First-principles data

* MgZn₅O₆ in C222, -3% uniaxial deformation along [001]: DFT-PBEsol longest distance from Mg to its first shell of neighbours 1.964 Å, mean transverse strain 1.317 %
* MgZn₂O₃ in Cm, +2% biaxial strain parallel to (001): DFT-PBE longest distance from Mg to its first shell of neighbours 2.012 Å, strain normal to the (001) plane -2.045 %
* ordered Mg₀.₂₅Cd₀.₅Zn₀.₂₅O in Pm, +1% uniaxial deformation along [001]: DFT-PBEsol longest distance from Mg to its first shell of neighbours 1.996 Å, mean transverse strain -0.511 %
* β-NaFeO2-type magnesium silicon nitride, +3% biaxial strain parallel to (010): DFT-PBEsol longest distance from Mg to its first shell of neighbours 2.166 Å, strain normal to the (010) plane -2.324 %
* Mg3N2O8 in P21/c, +1% uniaxial strain along [001]: DFT-PBE longest distance from Mg to its first shell of neighbours 2.169 Å, mean transverse strain -0.204 %
* Mg₃SnSe₂Te₂ in Pmmm, +2.25% uniaxial deformation along [001]: DFT-r2SCAN longest distance from Mg to its first shell of neighbours 2.985 Å, mean transverse strain -0.549 %
* MgSnO₂ in P2₁/m, +0.5% uniaxial deformation along [010]: DFT-PBEsol longest distance from Mg to its first shell of neighbours 2.018 Å, mean transverse strain -0.098 %
* MgCd₅S₃Te₃ in Pm, +3.6% biaxial strain parallel to (001): DFT-PBE longest distance from Mg to its first shell of neighbours 2.943 Å, strain normal to the (001) plane -2.684 %
* MgTiGeO₅ in Amm2, +1.5% biaxial strain parallel to (100): DFT-PBEsol longest distance from Mg to its first shell of neighbours 2.250 Å, strain normal to the (100) plane -1.042 %
* ordered Mg₀.₂₅Zn₀.₇₅O in Pmm2, 20 GPa: DFT-PBEsol longest distance from Mg to its first shell of neighbours 1.891 Å, change in volume -10.67 %
* CaMgF₄ in Cmc2₁, 4 GPa: DFT-PBE longest distance from Mg to its first shell of neighbours 2.054 Å, change in volume -5.291 %
* CaMgMn₂Bi₄ in Pmm2: DFT-PBEsol longest distance from Mg to its first shell of neighbours 3.406 Å
* Mg₆SnS₄Te₃ in Immm, +0.5% biaxial strain parallel to (001): DFT-PBEsol longest distance from Mg to its first shell of neighbours 2.968 Å, strain normal to the (001) plane -0.290 %
* MgCuPCl in Pmm2, 1.5 GPa: DFT-PBE longest distance from Mg to its first shell of neighbours 2.473 Å, change in volume -4.785 %
* MgCdZn₄O₆ in Cm, -1.6% uniaxial deformation along [010]: DFT-PBE longest distance from Mg to its first shell of neighbours 2.009 Å, mean transverse strain 0.544 %
* ordered Mg₁.₅Cd₀.₅NI in Cmm2, +2.4% uniaxial deformation along [010]: DFT-PBEsol longest distance from Mg to its first shell of neighbours 2.062 Å, mean transverse strain -0.615 %
* forsterite (dimagnesium silicate) in Pnma, 7.5 GPa: DFT-r2SCAN longest distance from Mg to its first shell of neighbours 2.157 Å, change in volume -4.938 %
* perovskite sodium magnesium trifluoride in Pnma, +2.25% biaxial strain parallel to (001): DFT-r2SCAN longest distance from Mg to its first shell of neighbours 2.014 Å
* Mg₂Cd in Cmcm, +1.6% uniaxial deformation along [010]: DFT-PBE longest distance from Mg to its first shell of neighbours 3.247 Å, mean transverse strain -0.371 %
* ordered Mg₀.₃₇₅Cd₀.₁₂₅Zn₀.₅O in Pm, +2% uniaxial deformation along [001]: DFT-PBEsol longest distance from Mg to its first shell of neighbours 2.010 Å, mean transverse strain -0.655 %
* MgCdW2O6 in Pmn21, -1.2% biaxial strain in the (010) plane: DFT-PBEsol longest distance from Mg to its first shell of neighbours 2.465 Å, strain normal to the (010) plane 1.362 %
* MgCd₂SnO₄ in Amm2, -2% uniaxial deformation along [010]: r²SCAN+D3(BJ) longest distance from Mg to its first shell of neighbours 2.042 Å, mean transverse strain 0.518 %
* MgMnCo₂Ag₂ in P2₁/m, -0.75% uniaxial deformation along [001]: DFT-PBEsol longest distance from Mg to its first shell of neighbours 2.757 Å, mean transverse strain 0.246 %
* Mg4CdO5 in Immm, at 4 GPa: DFT-PBEsol longest distance from Mg to its first shell of neighbours 2.194 Å, change in volume -2.414 %
* MgAg₂ in Immm: DFT (LDA) longest distance from Mg to its first shell of neighbours 3.039 Å
* ordered Mg₀.₈₇₅Zn₀.₁₂₅O in P2/m, 3 GPa: DFT-PBE longest distance from Mg to its first shell of neighbours 2.122 Å, change in volume -1.859 %
* MgHgF4 in Cmmm, +1.6% biaxial strain in the (100) plane: DFT-PBE longest distance from Mg to its first shell of neighbours 2.092 Å, strain normal to the (100) plane -0.909 %
* Mg2CdZnO4 in Pm, -1% biaxial strain in the (001) plane: DFT-PBEsol longest distance from Mg to its first shell of neighbours 2.015 Å, strain normal to the (001) plane 1.109 %
* ordered MgSn₀.₅Si₀.₅N₂ in C2, 8 GPa: DFT-r2SCAN longest distance from Mg to its first shell of neighbours 2.075 Å, change in volume -4.478 %
* MgCo3O4 in P2/m, -3.6% uniaxial strain along [010]: DFT-PBEsol longest distance from Mg to its first shell of neighbours 2.083 Å, mean transverse strain 1.011 %
* ordered Mg₀.₅Cd₀.₅SnSe₂ in Cmmm: DFT-PBE longest distance from Mg to its first shell of neighbours 2.886 Å
* Mg2Cu in Fddd, -1% uniaxial strain along [010]: DFT-r2SCAN longest distance from Mg to its first shell of neighbours 3.390 Å, mean transverse strain 0.252 %